Computed values

Q: What does r2SCAN+SOC give for Rh₅ZrSc₄(101) surface in No. 123 (thickness t = 12.4 Å)?
A: The DOS near EF (about ±0.2 eV) is 0.632 states/eV per atom.